DFT results

DFT (r2SCAN) gives Ti4NbAl in Pmma a V/N of 17 Å³/atom.

DFT (r2SCAN) predicts that Ti3C in P-3m1 has a net spin moment of 0.0 μ_B/atom.

r2SCAN+rVV10 gives Cr2CuAs2 in P3m1 a mass density of 6.75 g/cm^3, a ΔE vs. competing phases of 43 meV per atom, an atomisation energy per atom of 3.84 eV atom⁻¹ and a N(EF) of 0.25 per eV per atom.

DFT (r2SCAN) predicts that Mn4C in Pm-3m has a shear modulus G of 94 GPa and a Young modulus of 215 GPa.

DFT (r2SCAN) predicts that the (11-21) surface of C40 VSi2 in P6222 has a work function of 4.4 eV. In experiments on VSi2 (P6222), the work function is 3.2 eV (298 K).

DFT (r2SCAN) predicts that Nb3NiSi2 in I4/mmm has a calculated Eg of 0.0 eV.

DFT (r2SCAN) gives Co3Rh5 in Amm2 a K0 of 245 GPa.

DFT (r2SCAN) predicts that Ti3VFe4Sb4 in I-42m has a largest atom-resolved magnetic moment of 2.01 Bohr magnetons, a spontaneous magnetization of 0.16 T and an absolute value of the spin polarization at EF of 92 %.

DFT (r2SCAN) predicts that barium dimolybdate (BaMo2O7) in P-1 has a V/N of 15 Å³/atom.

the learned potential PET-MAD, at its own relaxed structure and not DFT's gives IrZn4 in P2_1/m a MLIP-relaxed volume of 13.77 Å³/atom, a MLIP formation energy (MLIP-relaxed structures) of -0.239 eV atom⁻¹ and a ML-potential decomposition energy (negative if stable, all structures relaxed with the same potential) of 39 meV per atom.

hybrid DFT (HSE06) predicts that Cs2KOsO6 in Fmm2 has a V/N of 19 Å³/atom.

DFT (r2SCAN) gives Mg3TiO5 in Cmme a net spin moment of 0.0 μ_B/atom.

r2SCAN+rVV10 predicts that Cr2SnTe5 in P2_1/m has a mass density of 6.52 g/cm^3, a ΔE vs. competing phases of 38 meV per atom, an atomisation energy per atom of 3.26 eV atom⁻¹ and a N(EF) of 0.44 per eV per atom.

DFT (r2SCAN) gives famatinite Cu3SbS4 in I-42m a net spin moment of 0.0 μ_B/atom.

DFT (r2SCAN) predicts that Ti2NbMo in Fm-3m has a V/N of 16 Å³/atom.

DFT (r2SCAN) gives Nb2V5Cu3 in Pmm2 a V/N of 14 Å³/atom.

DFT (r2SCAN) predicts that manganese disilicide (MnSi2) in P4/mmm has a largest atom-resolved magnetic moment of 0.78 Bohr magnetons, a spontaneous magnetization of 0.00 T, an absolute value of the spin polarization at EF of 0.00 % and an energy advantage of parallel spin alignment over the best alternative arrangement of -13 meV per magnetic atom.

r2SCAN+U gives Cu2FeSc2RhO7 in R3m a K0 of 175 GPa.

DFT (r2SCAN) gives Sc2FePt in Fm-3m a net spin moment of 0.0 μ_B/atom.

DFT (r2SCAN) predicts that Mn3Fe2SiC in Fd-3m has an E_form of -0.1 eV atom⁻¹.

DFT (r2SCAN) predicts that Zn3WO5 in P3 has an E_form of -1.7 eV atom⁻¹.

DFT (r2SCAN) predicts that Ni3S4 in Fd-3m has a net spin moment of 0.0 μ_B/atom.

DFT (r2SCAN) predicts that Ba5CAs2 in Pnma has a V/N of 33 Å³/atom.

DFT (r2SCAN) predicts that CrFeGe in P4/mmm has a V/N of 14 Å³/atom.

hybrid DFT (HSE06) predicts that SbB2O3F3 in Cm has a calculated minimum direct band gap of 5.73 eV.

DFT (r2SCAN) gives AuGeNbO5 in P21/c a mass density of 6.86 g/cm^3, a ΔE vs. competing phases of 57 meV per atom and an atomisation energy per atom of 5.40 eV atom⁻¹.

r2SCAN+rVV10 predicts that CsV2Se2 in I4/mmm has a net spin moment of 0.0 μ_B/atom.

r2SCAN+U predicts that CoCrZrO5 in Cc has a largest atom-resolved magnetic moment of 2.87 Bohr magnetons, a spontaneous magnetization of 0.13 T and an energy advantage of parallel spin alignment over the best alternative arrangement of -99 meV per magnetic atom.

DFT (r2SCAN) predicts that BiRuO4 in Pbcn has a V/N of 14 Å³/atom.

DFT (r2SCAN) gives GaBN2 in P2_1 an E_form of -1.0 eV atom⁻¹.

hybrid DFT (HSE06) gives CaScTe2 in P6_3/mmc a calculated Eg of 0.0 eV.

DFT (r2SCAN) gives HfMnZn2 in P2_1/m a mass density of 9.65 g/cm^3, a ΔE vs. competing phases of 22 meV per atom, an atomisation energy per atom of 3.34 eV atom⁻¹ and a N(EF) of 0.58 per eV per atom.